When Ag substituting for Ni in amorphous Ni55W45 (mean over sites) is calculated with PBEsol on r²SCAN geometries (remark: not checked against measurements; a learned potential made the glass; only 1 site gave a value; sites were chosen for an easy hop of the host's atom), the binding energy to a neighboring Ni vacancy (positive = attractive) is -0.26 eV.

We ran RPBE on r²SCAN geometries on V on Ni's site in amorphous Ni50Ta50 (mean over sites) (remark: not checked against measurements; a learned potential made the glass; only 2 sites gave a value; sites were chosen for an easy hop of the host's atom) and found that its binding energy to a neighboring Ni vacancy (positive = attractive) is 0.04 eV.